Computed values

Formula, Symmetry, Case, Method, Remark, Formation enthalpy [eV/atom]
Ca8Bi3AsO2, "Amm2, orthorhombic", -, DFT-r2SCAN, -, -1.79
Nb3Te2, "I4/mmm, tetragonal", -, r2SCAN+D3(BJ), -, -0.41
HfSeH2, "R-3m, rhombohedral", "two-dimensional (2D) nanosheet, 1 layer thick", DFT-PBEsol, doubtful: it includes the strain energy of another functional's geometry, -0.81
Ru2IrRhCo, "C2/c, monoclinic", -, DFT-r2SCAN, doubtful: it includes the strain energy of another functional's geometry, 0.08
Y4Ni3Ga, "Pmm2, orthorhombic", -, PET-OMat-S (machine-learned potential), -, -0.48
SrAu6Si, R-3m, -, DFT-r2SCAN, -, -0.33
ZrNiAuAl, "P-3m1, trigonal", -, DFT (LDA), doubtful: it includes the strain energy of another functional's geometry, -0.64
IrPt2AgO6, "R3, rhombohedral", -, SevenNet-0 (machine-learned potential), -, -0.37